Calculated properties

orthorhombic WCu2PbO6 in Pbca by r2SCAN+U -> gain of a spin spiral over the lowest collinear order 0.0 meV per magnetic atom, twist of the spin spiral 0 ° per nm, angle from collinear of the spiral's nearest spins that turn 0.00 °